First-principles data

Crystal; System; Method; Remark; Pt-C distance in the transition state (breaking bond) [Å]; Net Bader charge on the adsorbate in the transition state [e]; Zero-point correction to the forward barrier [eV]
the reaction Pt(cod)* → Pt* + cod* on Si-terminated PtSi(011) (axes b < a < c); cod: 1,5-cyclooctadiene; rev-vdW-DF2; the saddle has no imaginary mode on a rigid slab; 2.61; -1.47; -0.12